DFT results

ordered Sn₀.₂Si₀.₈C (P3m1); vdW-DF; calculated widest DOS gap near the Fermi level E_F 0.843 eV; calculated electronic gap between occupied and empty levels 0.843 eV